When V_Ag^{×} in AgGa2 [P4/mmm] (24-atom cell) is calculated with DFT (PBE), the electronic density of states near the Fermi level (within about 0.4 eV) is 0.375 states/eV per atom.

When Ni2InBi [Pmn21] is calculated with PW91, the electronic density of states near the Fermi level (within about 0.2 eV) is 0.591 states/eV per atom.

When a neutral Sn vacancy in SnSi2Ge3 [P3m1] (24-atom cell) is calculated with DFT (PBEsol), the electronic density of states near the Fermi level (within about 0.4 eV) is 0.258 states/eV per atom.

When HfZr2Ni3Al3 [Amm2] is calculated with DFT (PBEsol), the crystal density is 7.377 g cm⁻³, the mean NN distance is 2.550 Å, the cell parameter a is 3.458 Å, the unit-cell edge length b is 11.78 Å, the length of lattice vector c is 6.832 Å and the average distance from Zr to its 11 nearest neighbors is 2.849 Å.